{"formula": "rhombohedral NiPt3 intermetallic", "sg": "R-3m", "xc": "r²SCAN", "density [g/cm³]": 18.54, "energy above competing phases [meV/atom]": 3, "cohesive energy [eV/atom]": 5.52, "states at Fermi level [per eV per atom]": 0.84}
{"formula": "monoclinic TaAs2 (tantalum diarsenide)", "sg": "C2/m", "xc": "r²SCAN", "density [g/cm³]": 10.14, "energy above competing phases [meV/atom]": -113, "cohesive energy [eV/atom]": 5.10, "states at Fermi level [per eV per atom]": 0.07, "experiment": "density = 10.34 g/cm³ (NbAs2 type, X-ray density, X-ray diffraction)"}
{"formula": "orthorhombic NbMoFeCoSi2", "sg": "Pmn21", "xc": "r²SCAN", "density [g/cm³]": 7.67, "energy above competing phases [meV/atom]": 40, "cohesive energy [eV/atom]": 5.60, "states at Fermi level [per eV per atom]": 0.45}
{"formula": "cubic sodium zirconium titanium nitride NaZrTi6N8", "sg": "Fm-3m", "xc": "r²SCAN", "density [g/cm³]": 5.32, "cohesive energy [eV/atom]": 6.25, "states at Fermi level [per eV per atom]": 0.329}
{"formula": "tetragonal titanium molybdenum nitride Ti4MoN5", "sg": "I4/m", "xc": "r²SCAN", "density [g/cm³]": 6.19, "energy above competing phases [meV/atom]": 47, "cohesive energy [eV/atom]": 6.45, "states at Fermi level [per eV per atom]": 0.40}
{"formula": "monoclinic Al2Ge2O7", "sg": "C2/c", "xc": "r²SCAN", "density [g/cm³]": 4.18, "cohesive energy [eV/atom]": 5.60}
{"formula": "monoclinic CoHPO3·H2O", "sg": "Pc", "xc": "r2SCAN+U+rVV10", "density [g/cm³]": 2.68, "energy above competing phases [meV/atom]": 42}
{"formula": "tetragonal VNiPt2 intermetallic", "sg": "I4/mmm", "xc": "r²SCAN", "density [g/cm³]": 15.37, "energy above competing phases [meV/atom]": -33, "cohesive energy [eV/atom]": 5.67, "states at Fermi level [per eV per atom]": 0.79}